At the RPBE//r2SCAN+rVV10 level, a neutral P atom on As's site in clean InAs(001)-β2(2×4) (2.96 nm² cell) (remark: r2SCAN+rVV10 missed its lab check) shows a seventh-to-top-layer segregation energy, negative if favorable of 0.22 eV, a segregation energy from the seventh atomic layer to the third atomic layer (a fourfold site) (negative if favourable) of -0.06 eV, a segregation energy from the seventh atomic layer to the third atomic layer (a threefold site next to one anion) (negative if favourable) of 0.19 eV and an E_seg (layer 7 → layer 5), negative if favorable of -0.06 eV. At the RPBE//r2SCAN+rVV10 level, a neutral C atom on As's site in clean InAs(001)-(2×4)β2 (2.96 nm² cell) (remark: r2SCAN+rVV10 missed its lab check; a carrier lies partly on the slab's underside; may include the trapping of the dopant's carrier) shows a seventh-to-top-layer segregation energy, negative if favorable of 0.06 eV, a segregation energy from the seventh atomic layer to the third atomic layer (a fourfold site) (negative if favourable) of -0.22 eV, a segregation energy from the seventh atomic layer to the third atomic layer (a threefold site next to one anion) (negative if favourable) of -0.02 eV and an E_seg (layer 7 → layer 5), negative if favorable of -0.06 eV.